Simulation summary

LaSbO₄ (space group P2₁/c) by r2SCAN → G-modulus 58.6 GPa, Young's modulus of elasticity 155 GPa, Poisson's ratio σ 0.33, theoretical density 6.53 g/cm3, bulk modulus (K) 145 GPa, universal anisotropy index A^U 1.5
WPdPt (space group Imm2) by r2SCAN → G-modulus 133 GPa, Young's modulus of elasticity 346 GPa, Poisson's ratio σ 0.30, theoretical density 17.9 g/cm3, bulk modulus (K) 289 GPa, universal anisotropy index A^U 0.64